Q: What does r2SCAN-L give for Sc5Ru4In [P4/mmm]?
A: The volume per atom is 17.7 Å3/atom.

Task: estimate the DFT-HSE06 result for ZrSn2HfSe8 [P3m1].
Answer: computed band gap 1.07 eV

Task: estimate the DFT-HSE06 result for NpSb2 [P4/nmm] (remark: not the ground state).
Answer: net magnetization 1.06 μ_B/atom

Task: estimate the DFT-PBEsol result for ZnNaAgSiTe4 [I-4].
Answer: volume per atom 30.7 Å3/atom

Task: estimate the PET-OMAD-S+D3(BJ) (machine-learned potential) result for ZrHf2S5Se [P3m1].
Answer: Hill shear modulus 33.18 GPa, VRH-averaged elastic modulus E 80.77 GPa, elastic modulus C11 135.4 GPa, elastic modulus C12 27.90 GPa, elastic modulus C13 17.07 GPa and elastic modulus C33 64.02 GPa

Q: What does SevenNet-0 (machine-learned potential) give for IrCu15 [P-6m2]?
A: The Hill shear modulus is 43.84 GPa, the VRH-averaged elastic modulus E is 119.7 GPa, the elastic modulus C11 is 211.0 GPa, the elastic modulus C12 is 125.3 GPa, the elastic modulus C13 is 108.5 GPa and the elastic modulus C33 is 228.8 GPa.

Q: What does Stillinger-Weber (force field) give for Zn3HgS4 [Amm2] (Ima2-type ordering)?
A: The volume per atom is 21.2 Å3/atom.

Q: What does r2SCAN+rVV10 give for SnGeO3 [P-31m]?
A: The ΔEf is -1.45 eV/atom.

Task: estimate the DFT (LDA) result for 4H-elemental silver [P63/mmc] (-2% [0001] uniaxial strain).
Answer: D(E) averaged from about 0.2 eV below to about 0.2 eV above EF 0.279 states/eV per atom and mean Fermi velocity ⟨vF⟩ 13.48 10⁵ m/s

Q: What does DFT-PBEsol give for MnNi5Ga6 [Immm] (remark: not the ground state)?
A: The D(E) averaged from about 0.4 eV below to about 0.4 eV above EF is 0.553 states/eV per atom, the electron spin polarization in an energy window around EF is -3.22 % and the maximum spin magnetic moment on a single atom is 1.777 μB.

Task: estimate the DFT-PBEsol result for BeZnTe2 [P-4m2] (-1.5% biaxial strain in the (001) plane).
Answer: low-frequency dielectric constant 9.9

Task: estimate the HSE12s result for Ti2Ru7 [Fmmm] (+1% uniaxial strain along [001]).
Answer: D(E) averaged from about 0.2 eV below to about 0.2 eV above EF 0.803 states/eV per atom, strain energy 0.999 meV atom⁻¹ and uniaxial stress σ (positive in tension) 2.065 GPa